First-principles data

| Compound | Space group | Case | Method | Ionization potential [eV] |
|---|---|---|---|---|
| Cu$_2$MnSiS$_4$ | I-42m | (100) surface, 5.3 Å film | r2SCAN | 5.45 |
| Mg$_2$CdO$_3$ | Cc | (010) surface, 15.1 Å film | HSE06 | 6.31 |